crystal & case & functional & remark & ⁶⁷Zn quadrupolar coupling constant C_Q [MHz] \\
\hline
amorphous oxide of Ga and Zn in the atomic ratio 1:1 & Zn atom (bonded to 4 O; 3.23 Å from the defect) at an O vacancy holding two H (charge +2; as one H on metal and a hydroxyl; the missing O was bonded to 1 Ga and 2 Zn; nearest metals Ga at 1.7 Å, Zn at 2.1 Å, Zn at 2.1 Å, Zn at 2.9 Å and Zn at 3.8 Å) & HSE06 on r²SCAN geometries & such values missed their lab check; a learned potential made the glass; the sign means little, as η is near 1 & 29.8 \\
In-Ga-Zn oxide (amorphous, 2:1:3 metal atomic ratio) & Zn atom (bonded to 5 O; to 4 O without the defect; 4.00 Å from the defect) at an O vacancy (charge 0; the missing O was bonded to 1 Ga and 3 Zn; nearest metals Ga at 1.6 Å, Zn at 1.7 Å, Zn at 1.9 Å, Zn at 2.4 Å and Zn at 3.4 Å) & LAK on r²SCAN geometries & such values missed their lab check; a learned potential made the glass; the sign means little, as η is near 1 & -8.9 \\